Computed values

Formula; Symmetry; System; Method; Remark; Isotropic hyperfine coupling constant of ¹⁷⁷Hf [MHz]; Axial part (A∥ − A_iso)/2 of the ¹⁷⁷Hf hyperfine tensor [MHz]
HfZrO4; Pc; F on O's site next to Ti on Hf's site, polar orthorhombic phase, Hf and Zr in alternate (001) planes, charge +2, spin 1/2, on the O site with 1 Hf and 2 Zr at a mean 2.11 Å, about C1 symmetry, nucleus: Hf with 7 O at 2.11 to 2.22 Å, 2.16 Å from the atom with the most spin; hybrid DFT (HSE06); "hardly checked against measurements for such a metal; the isotropic part lacks core polarization"; -15.1; -0.52
monoclinic HfO₂; -; (Ti_Hf–Mg_Hf) defect complex, charge -1, spin 1/2, about C1 symmetry, nucleus: Hf with 7 O at 2.03 to 2.23 Å, 2.17 Å from the atom with the most spin; hybrid DFT (HSE06); "this charge is never the stable one; the isotropic part lacks core polarization"; -18.8; -0.83
hafnon (HfSiO₄); -; (Ti_Hf–Si_Hf) defect complex, charge -1, spin 1/2, about Cs symmetry, nucleus: Hf with 8 O at 2.13 to 2.33 Å, 3.47 Å from the atom with the most spin; r²SCAN on HSE06 geometries; "hardly checked against measurements for such a metal; the isotropic part lacks core polarization"; 13.0; 0.44